Simulation summary

* Pb7S3Se4 [C2/m], (100) surface, 8.6 Å film: DFT (LDA) ionization potential 4.69 eV
* Cu2AsO4 [I41/amd, No. 141], neutral copper monovacancy (V(Cu)), supercell of 28 atoms: DFT-r2SCAN mean outward shift of the defect site's first shell of neighbours 0.097 Å, largest shift of a host atom 0.130 Å